DFT results

Fe3Co4Al (P4/mmm)
functional: RPBE
remark: on (100)
double layer's capacitance in RPBE: 19.1 μF/cm²
potential of zero charge in RPBE: -0.13 V

In3Te2 (R-3m)
functional: RPBE
remark: on (01−15)
double layer's capacitance in RPBE: 14.3 μF/cm²
potential of zero charge in RPBE: -0.52 V

Ag4ZnGa (#62)
functional: RPBE
remark: on (001)
double layer's capacitance in RPBE: 15.8 μF/cm²
potential of zero charge in RPBE: -0.49 V

Sn3Sb4 (#166)
functional: RPBE
remark: on (0001)
double layer's capacitance in RPBE: 15.6 μF/cm²
potential of zero charge in RPBE: -0.66 V

Cu3Au4 (I4/mmm)
functional: RPBE
remark: on (001)
double layer's capacitance in RPBE: 14.5 μF/cm²
potential of zero charge in RPBE: 0.08 V

NiGeSi (#216)
functional: RPBE
remark: on (111)
double layer's capacitance in RPBE: 14.6 μF/cm²
potential of zero charge in RPBE: -0.25 V

Pd3Ge (#140)
functional: RPBE
remark: on (101)
double layer's capacitance in RPBE: 15.6 μF/cm²
potential of zero charge in RPBE: -0.02 V

Pd2AuBi (Fm-3m)
functional: RPBE
remark: on (110)
double layer's capacitance in RPBE: 14.6 μF/cm²
potential of zero charge in RPBE: -0.24 V

NbPd6Au5 (#65)
functional: RPBE
remark: on (010)
double layer's capacitance in RPBE: 14.1 μF/cm²
potential of zero charge in RPBE: 0.08 V

BiIn4Te3 (#139)
functional: RPBE
remark: on (100)
double layer's capacitance in RPBE: 14.3 μF/cm²
potential of zero charge in RPBE: -0.48 V